DFT results

Calculations on orthorhombic Hf2 O7 Sr3 (space group Ccce) with DD-r2SCANH with spin-orbit coupling yield a theoretical band gap of 6.88 eV.